Calculated properties

formula	space group	case	expt.	method	remark	result
CsRbP2F8	C2	-	-	GGA-PBEsol	-	CBM effective mass 1.48 m_e
Ti2Si3C5	P3m1	constrained to the W2Si3C5 lattice	-	r²SCAN	-	calculated direct gap E_g,dir 0.627 eV
CeMg2Si2-type Pd2BaAs2	-	-	-	HSE	-	cell volume per atom 22.4 A^3/atom
Sc2InYTe2	P4mm	-	-	r²SCAN	-	density of states within about 0.4 eV of the Fermi energy 0.826 states/eV per atom; largest normal-mode wavenumber at the simulation cell's Brillouin-zone center 260.4 cm-1
Ga2C	P6_3/mmc	-	-	GGA-PBEsol	without LO-TO splitting	top zone-centre optical mode 515 cm-1
TiBC	P6_3/mmc	-	-	r²SCAN	-	product of resistivity and electron mean free path along the c direction 5.927 10⁻¹⁶ Ω m²
lead metastannate	R-3	pressurized to 6 GPa	PbSnO3 (phase not stated) at ambient pressure: density = 8.1 g/cm³	r²SCAN	-	lattice parameter a 5.426 Å; c 17.68 Å; mass per unit volume 8.264 g/cc; average nearest-neighbor distance 2.094 Å; shortest center-to-vertex distance in the Sn coordination polyhedron 2.047 Å; distance from tin to the furthest atom in its first coordination sphere 2.068 Å
CdCs2GeS4	I-4	-	-	MACE-MPA-0 (machine-learned potential)	-	compression modulus 23 GPa
Pb2GaAlZn4Ba2	Amm2	-	-	GGA-PBEsol	without LO-TO splitting	top zone-centre optical mode 245 cm-1
Ni2Nb	Immm	-	-	r²SCAN	-	cell volume per atom 12.8 A^3/atom
BaSr2LaO4	Cm	-	-	GGA-PBEsol	-	density of states within about 0.4 eV of the Fermi energy 0.215 states/eV per atom; G_H 54.06 GPa; Hill-averaged Young's modulus 136.7 GPa; largest normal-mode wavenumber at the simulation cell's Brillouin-zone center 370.1 cm-1; mixing energy relative to Ba3LaO4 and Sr3LaO4 in the C2/m structure 1.833 meV per atom; polycrystalline Poisson's ratio ν (Hill average) 0.264
ZnIn	C2/m	-	-	HSE	-	cell volume per atom 21.2 A^3/atom
W4Nb2TaMo	C2/m	-	-	PET-OMat-S (machine-learned potential)	-	cell volume per atom 16.8 A^3/atom
Ba2SrCaC4O12	Pm	-	-	r²SCAN	-	calculated E_gap 5.35 eV
LiIr2Y2	Immm	-	-	DFT-LDA	-	cell volume per atom 18.7 A^3/atom
SnMgBr6	R-3	under biaxial strain of -3% in the (0001) plane	-	r²SCAN	-	elastic strain energy 7.730 meV per atom; average in-plane normal stress (+ tensile, − compressive) -1.573 GPa
CaMgSi2Ge	Pm	-	-	GGA-PBEsol	-	formation energy from the elements -0.13 eV atom⁻¹
CdI2-type silicon(IV) sulfide	-	[11-20] axis strained uniaxially by +0.75%	-	PBEsol+D3	-	elastic strain energy 0.509 meV per atom; stress along the uniaxial loading direction (positive for tension) 1.469 GPa
Ti4N3	Cmmm	-	-	MACE-MPA-0 (machine-learned potential)	-	G_H 133.6 GPa; Hill-averaged Young's modulus 328.8 GPa; polycrystalline Poisson's ratio ν (Hill average) 0.231; polycrystalline longitudinal sound velocity 8.644 km s⁻¹; transverse acoustic velocity v_T in polycrystalline form 5.116 km s⁻¹; Debye temperature Θ_D from the average sound velocity 762.0 K
La2Tl2SSe3	P3m1	on the lattice of Y2Tl2SSe3	-	DFT-LDA	-	calculated E_gap 0.86 eV
SnCuCa	P4/nmm	-	-	r²SCAN	-	lowest optical-branch frequency at the BZ center (negative for an imaginary mode) 45.02 cm-1
magnesium indium selenide	I-42m	+1.6% biaxial (110) strain at constant perpendicular cell length	-	r²SCAN+D3(BJ)	-	calculated direct gap E_g,dir 1.463 eV
Zn2Be2TeS3	Pm	-	-	SG4	-	formation energy from the elements -0.68 eV atom⁻¹
Sc6Ir3RuTl2	I4mm	-	-	r²SCAN	-	formation energy from the elements -0.83 eV atom⁻¹